First-principles data

crystal	space group	theory	result
CuGaOS	#14	DFT (r2SCAN)	distance to the convex hull 90 meV atom⁻¹; cohesive energy (E_coh) 4.20 eV atom⁻¹; mass per unit volume 4.49 g/cm^3
Y₂HfS₅	#62	DFT (r2SCAN)	distance to the convex hull 12 meV atom⁻¹; cohesive energy (E_coh) 5.84 eV atom⁻¹; mass per unit volume 5.29 g/cm^3; formation enthalpy with spin-orbit coupling -2.168 eV atom⁻¹
TlCr₂V₃S₈	#8	DFT (r2SCAN)	distance to the convex hull 5 meV atom⁻¹; cohesive energy (E_coh) 4.44 eV atom⁻¹; mass per unit volume 4.61 g/cm^3; formation enthalpy with spin-orbit coupling -1.089 eV atom⁻¹
BaAg₆F₁₂	#166	DFT (r2SCAN)	distance to the convex hull 16 meV atom⁻¹; cohesive energy (E_coh) 3.30 eV atom⁻¹; mass per unit volume 6.07 g/cm^3